Simulation summary

Task: estimate the r²SCAN result for charge-compensated La/Al co-doped polar orthorhombic ZrO2 (Pca2_1) with La on 3.12% and Al on 3.12% of cation sites and vacancies on 1.56% of O sites (zero external stress, single Zr30LaAlO63 SQS cell, lowest-lying free (unconstrained) switching path found, 32-f.u. cell) (remark: not checked against measurements).
Answer: energy barrier to polarisation reversal, ΔEb 18.2 meV per formula unit